| Crystal | Space group | Method | Reflectance at a wavelength of 450 nm [%] | Reflectance at a wavelength of 550 nm [%] | Reflectance at a wavelength of 633 nm [%] | Reflectance at a wavelength of 650 nm [%] |
|---|---|---|---|---|---|---|
| BiPdSb | P21/m, No. 11 | r²SCAN+rVV10 | 62 | 63 | 63 | 63 |
| DyAg2In | Fm-3m | DFT (r2SCAN) | 50 | 60 | 55 | 54 |
| Sc2TaRu3 | Cmmm | DFT (r2SCAN) | 49 | 49 | 53 | 54 |
| MgAg4Zn3 | Pmm2 | DFT (r2SCAN) | 65 | 65 | 74 | 75 |
| AsPd8Y2 | P4/mmm, No. 123 | DFT (r2SCAN) | 52 | 53 | 55 | 55 |
| Bi2Si2Y5 | Cmce, No. 64 | r²SCAN+rVV10 | 38 | 44 | 45 | 45 |
| InRhZnZr | F-43m, No. 216 | DFT (r2SCAN) | 50 | 49 | 47 | 48 |
| Ga2MgZn4 | P-1, No. 2 | DFT (r2SCAN) | 78 | 79 | 78 | 78 |
| Bi4La5Se | Immm, No. 71 | r²SCAN+rVV10 | 37 | 37 | 36 | 36 |
| SeTe3 | Cmmm, No. 65 | r²SCAN+rVV10 | 95 | 96 | 96 | 96 |
| Nb4O12Sr3 | Im-3, No. 204 | DFT (r2SCAN) | 7 | 2 | 1 | 5 |
| BNi6Zn2 | Fm-3m, No. 225 | DFT (r2SCAN) | 49 | 60 | 65 | 66 |